DFT results

crystal; symmetry; theory; result
HgGa2Ge2Si4Se2; P-3m1, #164; r²SCAN+rVV10; volume 23 Å³/atom
(10-11) Rb3Au3Zn4 surface; P-3m1, #164; DFT-LDA; work function 2.9 eV
LiBe4; I4/m, #87; DFT (r2SCAN); "density 1.53 g/cm³; energy above competing phases 95 meV/atom; cohesive energy 3.26 eV/atom; states at Fermi level 0.20 per eV per atom"
CaRe2O8; P213, #198; r²SCAN, of the electrons alone, at long wavelengths; "birefringence 0.000; refractive index 1.552"
BSCl; P63mc, #186; HSE06+D3; calculated band gap 3.6 eV
BaTaO3; Pm-3m; G₀W₀@r²SCAN; "narrowing of the bands at the Fermi level by G0W0 from r2SCAN 8 %; occupied bandwidth by G0W0 from r2SCAN 1.12 eV; quasiparticle weight Z at the Fermi level by G0W0 from r2SCAN 0.65"
Mg6Pd3Sn; P-3m1, #164; DFT (r2SCAN); phonon-limited resistivity at 300 K 13 μΩ cm
(10-1) In8Hf2O15 surface; C2/c, #15; DFT (r2SCAN); work function 4.1 eV